Simulation summary

When CaMg₁₁Rh (space group C2/m) is calculated with r²SCAN, the width of hyperbolic range is 0.00 eV and the mean interband ε2 from 800 to 2500 nm is 53.